DFT results

Calculations on the band of the O-H stretch of weakly hydrogen-bonded OH bonded to Si (the lower in wavenumber of 2 such; 4 modes per cell) at the reacting site before the step O-H* + HfCp2Cl2 → O-Hf(C5H5)2Cl* + HCl on α-cristobalite SiO2(101) with 4.9 single silanols per nm² (1.6 nm² cell) with r2SCAN+rVV10 (remark: not checked against measurements) yield an IIR per cell (E ⊥ surface) of 71 km/mol.
Calculations on the Ar–vacancy complex in cobalt (Co) [Fm-3m, no. 225] (ferromagnetic phase) with r2SCAN on rescaled RPBE geometries (remark: not checked against measurements; the small cell strains the interstitial, raising its energy; this functional tends to overestimate metals' moments) yield a log₁₀ cv for 50% Ar trapping at 100 °C (cv in vacancies per host atom) of -68.8, a log₁₀ cv for 50% Ar trapping at 400 °C (cv in vacancies per host atom) of -38.6 and a log₁₀ cv for 50% Ar trapping at 800 °C (cv in vacancies per host atom) of -24.5.
Calculations on an O atom (neighbours Ga at 1.92 Å (which has 4 O), Ga at 2.02 Å (4 O), Zn at 2.04 Å (4 O), Zn at 2.14 Å (4 O)) in amorphous phase of In-Ga-Zn-O with 1:3:2 cation stoichiometry (quenched, defect-free, sample ID 8, 1 eV broadening applied, energy calibrant: measured ZnO peak) with LAK with a full core hole on r2SCAN geometries (remark: such values missed their lab check; a learned potential made the glass) yield a X-ray absorption onset E_onset at the O K edge (0.25 Mb criterion) of 532.80 eV, a centroid energy of the O K-edge absorption spectrum between 528 and 548 eV of 538.24 eV, a photon energy of the 1st of 2 absorption maxima at the oxygen K edge of 534.5 eV and a photon energy of O K-edge absorption peak 2 of 2 of 544.6 eV.
Calculations on Sc/Sb co-substituted anatase TiO2 with 1 Sc and 1 Sb on the Ti sublattice per 16 f.u. (most favorable arrangement found, cell and ions relaxed, space group Pm, axes referred to ideal anatase, a ≤ b) with PBEsol on r2SCAN+rVV10 geometries (remark: this method missed its lab check) yield an optical dielectric constant along the a axis of 6.42, a clamped-ion permittivity along the b axis of 6.36 and an ε∞ along c of 5.93.